r2SCAN on r2SCAN+rVV10 geometries run on bare Rh(111), surface Rh atom (bonded to 9 Rh, and to C of the adsorbate; 0.1 Å above the adsorbate-free surface's top heavy atom; one of 2 alike) beside reacted thiophene (rearranged), coverage 1.01 per nm² (remark: other products may be lower) finished: net Bader charge of the rhodium atom in the ground state = 0.08 e, Bader charge on Rh in the core-hole state, including the charge of the hole = -0.05 e, initial-state Rh 3d5/2 CLS range over like atoms (max − min) = 0.12 eV
r2SCAN+rVV10 run on lone rhodium atom on a free-standing one-layer 1T-ZrS2 membrane with one missing S atom in the top face, as-landed position, atom supplied from below finished: QTAIM charge of Rh = -0.31 e, r_min(Rh–S) = 2.29 Å, r_min(Rh–Zr) = 2.74 Å